DFT results

F$_{5}$MgMo (P2$_{1}$/c) was studied in r2SCAN+U, where its molybdenum site moment equals 1.68 μ_B.
Within r2SCAN+U, Br$_{6}$KRbU (P$\bar{3}$1c) is found to have a uranium site moment of 1.96 μ_B.
Within r2SCAN+rVV10, Eu(H$_{2}$PO$_{4}$)$_{2}$·H$_{2}$O (P$\bar{1}$) is found to have a europium site moment of 6.76 μ_B.
LaNi$_{10}$Sr (Pmmm) was studied in r2SCAN, where its strontium site moment equals -0.04 μ_B and its lanthanum site moment equals -0.09 μ_B.
Cu$_{4}$FePd$_{4}$ (I4/mmm) was studied in r2SCAN, where its iron site moment equals 3.45 μ_B, its palladium site moment equals 0.16 μ_B and its copper site moment equals 0.05 μ_B.
Within r2SCAN, Ni$_{4}$Pd$_{3}$Pt (I4/mmm) is found to have a nickel site moment of 0.98 μ_B and a platinum site moment of 0.42 μ_B.
CmTc$_{2}$O$_{8}$ (P$\bar{3}$m1) was studied in r2SCAN+rVV10, where its local magnetic moment on Cm equals 6.37 μ_B and its technetium site moment equals 0.23 μ_B.
Within r2SCAN, CoNi4Zn5 (P4/mmm) is found to have a cobalt site moment of 1.61 μ_B.
Within r2SCAN, TaVCo2 (P4/mmm) is found to have a tantalum site moment of 0.10 μ_B, a vanadium site moment of 0.67 μ_B and a cobalt site moment of 1.59 μ_B.
Within r2SCAN+rVV10, K3LiPa3Se8 (R-3m) is found to have a protactinium site moment of 0.95 μ_B.
Within r2SCAN, Ba2Sr6IrPd (Fm-3m) is found to have a barium site moment of 0.19 μ_B, an iridium site moment of 0.16 μ_B and a palladium site moment of 0.07 μ_B.
Within r2SCAN, Cr$_{3}$MnNa$_{4}$Se$_{8}$ (R$\bar{3}$m) is found to have a manganese site moment of 4.01 μ_B and a chromium site moment of 2.96 μ_B.